Computed values

compound	space group	case	functional	result
Bi2Ca6O	Fm-3m, #225	-	PET-OMat-S (machine-learned potential)	volume 28.0 A^3/atom
AlFeOsTi	F-43m, #216	-	GGA-PBEsol	enthalpy of formation -0.52 eV per atom
Sb4SSe3Te2	R3m, #160	ε_biax = -2% in the (0001) plane	rev-vdW-DF2	volume 27.8 A^3/atom
NiRu2IrLa2	C2/m, #12	-	MACE-MPA-0 (machine-learned potential)	enthalpy of formation -0.37 eV per atom
Fe2ZnSi	P4/mmm	+3% uniaxial strain along [001]	DFT-LDA	orbital magnetic moment μL of the most magnetic species 0.039 μ_B
Bi4As2Te3	P-3m1, #164	-	rVV10	isotropic shear modulus μ (Hill approximation) 24.18 GPa; Young's modulus (Voigt–Reuss–Hill average) 60.22 GPa; elastic tensor component C11 82.30 GPa; elastic tensor component C12 21.93 GPa; elastic tensor component C13 26.08 GPa; elastic tensor component C33 49.70 GPa
Ga3TeSe2	C2/m, #12	-	HSE06+D3	calculated direct gap Eg,dir 2.019 eV
SnAuSb	F-43m, #216	-	PBEsol+D3(BJ)	mean density of states in a window of roughly ±0.2 eV centred on EF 0.370 states/eV per atom; mean Fermi velocity ⟨vF⟩ 6.530 10⁵ m/s